At the DFT-PBEsol level, Pt3S2Se2Te2 (C2/m, monoclinic) shows a mean density of states in a window of roughly ±0.2 eV centred on EF of 0.257 states/eV per atom, a Hill shear modulus of 29.06 GPa, a Young's modulus (Voigt–Reuss–Hill average) of 72.39 GPa, a polycrystalline Poisson's ratio ν (Hill average) of 0.246, a longitudinal wave velocity of the polycrystalline aggregate of 3.109 km/s and an isotropic aggregate VS of 1.805 km/s.